First-principles data

Q: What does HSE06 + spin-orbit coupling give for Al0.0625Ga0.9375As0.5625Sb0.4375/InAlAs (In content 50%), (001) orientation, at the in-plane lattice constant of InP?
A: The electron barrier from the first layer into the second is 0.0346 eV, the hole barrier from the first layer into the second is 0.631 eV, the calculated first layer's gap is 0.764 eV and the calculated second layer's gap is 1.43 eV.

Q: What does HSE06 + spin-orbit coupling give for ZnSSe (Se content 68.75%)/Ge, (110) orientation, at the in-plane lattice constant of Ge (remark: this method failed a lab check: barrier for electrons)?
A: The electron barrier from the first layer into the second is -0.0163 eV.

Task: estimate the HSE06 + spin-orbit coupling result for GaN/In0.25Al0.0625Ga0.6875N, (10−10) orientation, at the in-plane lattice constant of GaN.
Answer: electron barrier from the first layer into the second -0.519 eV, calculated first layer's gap 3.22 eV and calculated second layer's gap 2.47 eV

Task: estimate the a dielectric-dependent hybrid + spin-orbit coupling result for β-Ga2O3/β-AlIn0.5Ga0.5O3 on β-Ga2O3(−201).
Answer: electron barrier from the first layer into the second 0.294 eV, calculated first layer's gap 5.05 eV and calculated second layer's gap 5.13 eV

Task: estimate the HSE06 + spin-orbit coupling result for AlAs0.75P0.25/Ge on AlAs0.75P0.25(110) (remark: this method failed a lab check: barrier for electrons).
Answer: electron barrier from the first layer into the second 0.0697 eV

Task: estimate the HSE06 + spin-orbit coupling result for In0.3125Al0.6875As0.6875Sb0.3125/Al0.9375Ga0.0625As0.1875Sb0.8125, (110) orientation, at the in-plane lattice constant of InP0.8125Sb0.1875.
Answer: electron barrier from the first layer into the second 0.261 eV, hole barrier from the first layer into the second -0.221 eV, calculated first layer's gap 1.30 eV and calculated second layer's gap 1.34 eV

Task: estimate the HSE06 + spin-orbit coupling result for Zn0.0625Cd0.9375Te/Zn0.1875Cd0.6875Mg0.125Te on CdTe(001).
Answer: electron barrier from the first layer into the second 0.139 eV, hole barrier from the first layer into the second 0.0547 eV, calculated first layer's gap 1.27 eV and calculated second layer's gap 1.46 eV

Task: estimate the HSE06 + spin-orbit coupling result for CdMgTe (Cd content 25%)/CdTe, (001) orientation, at the in-plane lattice constant of CdTe.
Answer: electron barrier from the first layer into the second -0.685 eV, hole barrier from the first layer into the second -0.477 eV, calculated first layer's gap 2.43 eV and calculated second layer's gap 1.27 eV

Task: estimate the HSE06 + spin-orbit coupling result for In0.0625Ga0.9375As0.6875Sb0.3125/AlAsSb (Sb content 25%), (110) orientation, at the in-plane lattice constant of AlAs0.9375P0.0625.
Answer: electron barrier from the first layer into the second -0.137 eV, hole barrier from the first layer into the second 0.572 eV, calculated first layer's gap 0.834 eV and calculated second layer's gap 1.27 eV

Q: What does HSE06 + spin-orbit coupling give for HgMgS (Hg content 25%)/Zn0.4375Cd0.5625S0.75Te0.25, (110) orientation, at the in-plane lattice constant of Zn0.4375Cd0.5625S0.75Te0.25?
A: The electron barrier from the first layer into the second is -0.0773 eV, the hole barrier from the first layer into the second is -0.947 eV, the calculated first layer's gap is 2.72 eV and the calculated second layer's gap is 1.70 eV.

Q: What does a dielectric-dependent hybrid + spin-orbit coupling give for β-(Al0.75In0.25)2O3/β-Al0.75In0.25GaO3, (−201) orientation, at the in-plane lattice constant of β-(Al0.75In0.25)2O3?
A: The electron barrier from the first layer into the second is -0.495 eV, the calculated first layer's gap is 6.11 eV and the calculated second layer's gap is 5.50 eV.

Task: estimate the HSE06 + spin-orbit coupling result for In0.25Al0.75P/In0.125Ga0.875P on GaP(001).
Answer: electron barrier from the first layer into the second 0.433 eV, hole barrier from the first layer into the second -0.344 eV, calculated first layer's gap 2.02 eV and calculated second layer's gap 2.11 eV